{"compound": "cristobalite-like germanium diselenide", "space_group": "No. 122", "system": "Mnᵢ", "method": "hybrid DFT (HSE06)", "remark": "a lower state may be missing; less sure for a partly filled d or f shell; the host's gap may be too narrow; this method missed its lab check", "(0/2+) charge transition level above the VBM [eV]": 1.43, "(0/2+) charge transition level below the CBM [eV]": 1.02, "(2-/0) charge transition level above the VBM [eV]": 2.08, "(2-/0) charge transition level below the CBM [eV]": 0.37}
{"compound": "sapphire (aluminum oxide)", "system": "Re(Al), net spin 3 μB at charge +1 and 2 μB at charge 0", "method": "hybrid DFT (HSE06)", "(0/1+) charge transition level above the VBM [eV]": 4.75, "(0/1+) charge transition level below the CBM [eV]": 3.37}
{"compound": "4H-SiC", "space_group": "P63mc", "system": "F on C's site next to Sc on Si's site, in its lowest form at each charge", "method": "DFT (r2SCAN)", "remark": "not checked against measurements", "(1+/2+) charge transition level above the VBM [eV]": 1.01, "pressure coefficient of ε(+2/+1) − EV [meV/GPa]": 1, "pressure coefficient of EC − ε(+2/+1) [meV/GPa]": 1}
{"compound": "diamond cubic Si", "space_group": "Fd-3m", "system": "Au on Si's site next to interstitial Mn, net spin 4 μB at charge 0 and 5 μB at charge -1", "method": "DFT (r2SCAN)", "remark": "this method missed its lab check", "(1-/0) charge transition level above the VBM [eV]": 0.65, "(1-/0) charge transition level below the CBM [eV]": 0.12}
{"compound": "gamma-InSe", "space_group": "R3m", "system": "interstitial Au", "method": "G0W0 from r2SCAN + r2SCAN+rVV10 relaxation energies", "remark": "a lower state may be missing; spin-orbit coupling matters here, and is left out; less sure for a partly filled d or f shell; a charge may not be stable; not converged with the cell's size; not checked against measurements", "(1-/0) charge transition level above the VBM [eV]": 1.17}
{"compound": "β-gallium(III) oxide", "space_group": "No. 12", "system": "Zn(Ga)–Ca(Ga) complex, in its lowest form at each charge", "method": "DD-r2SCAN", "remark": "the pair may not be bound; its two charges lie on unlike sites or axes; not checked against measurements", "(2-/1-) charge transition level above the VBM [eV]": 2.34, "pressure coefficient of ε(-1/-2) − EV [meV/GPa]": 3, "pressure coefficient of EC − ε(-1/-2) [meV/GPa]": 42}
{"compound": "rhombohedral LaAlO3", "space_group": "R-3c", "system": "interstitial N", "method": "DD-RSH-CAM", "remark": "a lower state may be missing; the guest may have taken a host atom's site; r2SCAN misplaces the host's 4f levels; the host's gap may be too wide; this method missed its lab check", "(3-/1-) charge transition level above the VBM [eV]": 5.22, "(3-/1-) charge transition level below the CBM [eV]": 1.19}
{"compound": "zinc-blende gallium(III) arsenide", "space_group": "No. 216", "system": "V(As)–Si(As) complex, net spin 1 μB at charge +1 and 0 μB at charge 0", "method": "hybrid DFT (HSE06)", "remark": "one charge is never the lowest (negative U)", "(0/1+) charge transition level above the VBM [eV]": 0.10, "(0/1+) charge transition level below the CBM [eV]": 1.25}
{"compound": "single interstitial Mg atom in a-SiOCN:H with 11% H", "system": "mean over cells' lowest sites", "method": "DFT (r2SCAN)", "remark": "not checked against measurements; the glass is a bond-switching model", "(0/2+) charge transition level above the VBM [eV]": 1.94}
{"compound": "YAG (yttrium aluminum garnet)", "system": "Pdᵢ", "method": "DD-RSH-CAM", "remark": "a lower state may be missing; less sure for a partly filled d or f shell; the carriers may be the host's own; a charge may not be stable; the host's gap may be too wide; this method missed its lab check", "(3+/4+) charge transition level above the VBM [eV]": 1.44, "(3+/4+) charge transition level below the CBM [eV]": 6.64}
{"compound": "rhombohedral bismuth(III) selenide", "space_group": "No. 166", "system": "Niᵢ", "method": "G0W0 from r2SCAN + r2SCAN+rVV10 relaxation energies", "remark": "a lower state may be missing; spin-orbit coupling matters here, and is left out; less sure for a partly filled d or f shell; a charge may not be stable; not converged with the cell's size; not checked against measurements", "(0/1+) charge transition level above the VBM [eV]": 0.74}
{"compound": "α-quartz SiO2", "space_group": "P3221", "system": "Mg on Si's site next to interstitial Na, in its lowest form at each charge", "method": "hybrid DFT (HSE06)", "remark": "not checked against measurements", "(1-/0) charge transition level above the VBM [eV]": 2.22}
{"compound": "2H-molybdenum disulphide", "space_group": "No. 194", "system": "C(Mo)", "method": "DD-RSH-CAM", "remark": "a charge may not be stable", "(2-/1-) charge transition level above the VBM [eV]": 1.14, "(2-/1-) charge transition level below the CBM [eV]": 0.23}
{"compound": "wurtzite beryllia", "system": "Sr(Be)", "method": "hybrid DFT (HSE06)", "remark": "the carriers may be the host's own; the host's gap may be too narrow", "(0/1+) charge transition level above the VBM [eV]": 0.57, "(0/1+) charge transition level below the CBM [eV]": 8.99, "(2-/0) charge transition level above the VBM [eV]": 8.88, "(2-/0) charge transition level below the CBM [eV]": 0.68}
{"compound": "hexagonal lanthana", "system": "Cr(La), net spin 0 μB at charge +3 and 1 μB at charge +2", "method": "hybrid DFT (HSE06)", "(2+/3+) charge transition level above the VBM [eV]": 0.95, "(2+/3+) charge transition level below the CBM [eV]": 4.28}
{"compound": "m-hafnia", "system": "La(Hf)–C(O) complex, on the O site with 3 Hf neighbours at a mean 2.08 Å, net spin 1 μB at charge +2 and 2 μB at charge +1, in a metastable form at charge +1", "method": "DFT (r2SCAN)", "remark": "it has rearranged away from the named sites; one charge is never the lowest (negative U); this method missed its lab check", "(1+/2+) charge transition level above the VBM [eV]": 3.19, "(1+/2+) charge transition level below the CBM [eV]": 1.39}